crystal & space group & case & theory & remark & result & lab value \\
\hline
trigonal Ga3 In3 S2 Se4 & P3m1, trigonal & - & r2SCAN+D3(BJ)-ATM & - & calculated max. energy gap near E$_F$ 0.974 eV; calculated E$_{gap}$ (HOMO-LUMO) 0.974 eV & - \\
trigonal Al5 In1 Sb6 & P3m1, trigonal & neutral Al self-interstitial ($\mathrm{Al_{i}}$), supercell of 48 atoms & r2SCAN+rVV10 & - & calculated max. energy gap near E$_F$ 0.308 eV; calculated E$_{gap}$ (HOMO-LUMO) 0.000 eV & - \\
Hg2Zn3Se5 & Cm & Fe substituting for Zn (site 1 of 3), 1 in 9 & HISS & doubtful: the cell isn't fully relaxed & calculated max. energy gap near E$_F$ 1.115 eV; calculated E$_{gap}$ (HOMO-LUMO) 1.115 eV; net spin magnetization integrated over the cell 4 μ_B; largest atomic spin magnetic moment 3.653 μ_B & - \\
orthorhombic Cd1 Hg2 Se6 Zn3 & Pmm2, orthorhombic & - & HISS & - & calculated max. energy gap near E$_F$ 1.495 eV; calculated E$_{gap}$ (HOMO-LUMO) 1.495 eV & - \\
MgPb3S4 & R-3m & neutral Pb vacancy (site 1 of 2), 32-atom cell & DFT-LDA & - & calculated max. energy gap near E$_F$ 0.401 eV; calculated E$_{gap}$ (HOMO-LUMO) 0.000 eV & - \\
zinc-blende indium monophosphide & F$\bar{4}$3m, cubic & Sc incorporated on the In sublattice ($\mathrm{Sc_{In}}$), site fraction 1/16 & HSE06 hybrid DFT & - & calculated max. energy gap near E$_F$ 1.656 eV; calculated E$_{gap}$ (HOMO-LUMO) 1.656 eV & undoped InP (F-43m): band gap 1.34 eV (298 K) \\
tetragonal Ba1 Cu1 N1 & P4$_2$/mmc, tetragonal & Ag incorporated on the Cu sublattice ($\mathrm{Ag_{Cu}}$), site fraction 1/8 & HSE12s+SOC & - & calculated max. energy gap near E$_F$ 0.281 eV; calculated E$_{gap}$ (HOMO-LUMO) 0.281 eV & - \\
monoclinic Mo1 Se7 Te1 W3 & Pm, monoclinic & neutral Te-on-Se antisite ($\mathrm{Te_{Se}}$) (site 6 of 7), supercell of 24 atoms & HISS+SOC & - & calculated max. energy gap near E$_F$ 1.244 eV; calculated E$_{gap}$ (HOMO-LUMO) 1.244 eV & - \\
K3Ta2BiO9 & P-3m1 & Hf substituting for Ta, 1 in 4 & optB88-vdW & - & calculated max. energy gap near E$_F$ 1.606 eV; calculated E$_{gap}$ (HOMO-LUMO) 0.000 eV & - \\
orthorhombic La1 O2 & Immm, orthorhombic & Ti incorporated on the La sublattice ($\mathrm{Ti_{La}}$), site fraction 1/10 & DD-RSH-CAM & - & calculated max. energy gap near E$_F$ 2.745 eV; calculated E$_{gap}$ (HOMO-LUMO) 2.027 eV; net spin magnetization integrated over the cell 1 μ_B; largest atomic spin magnetic moment 0.405 μ_B & - \\
monoclinic Al1 Na1 Se2 & C2/m, monoclinic & - & GGA-PBEsol & - & calculated max. energy gap near E$_F$ 2.565 eV; calculated E$_{gap}$ (HOMO-LUMO) 2.565 eV & - \\
CdZn7Se2Te6 & Pmm2 & neutral Se vacancy (site 2 of 2), 32-atom cell & SG4 & - & calculated max. energy gap near E$_F$ 1.188 eV; calculated E$_{gap}$ (HOMO-LUMO) 1.188 eV & - \\